* Mn3AgN (P-4m2), -1.5% biaxial strain in the (001) plane: r2SCAN meta-GGA magnetic moment 0.00 μB per atom
* CFNaO3Zn (P-6m2): DFT-LDA computed smallest direct gap 2.177 eV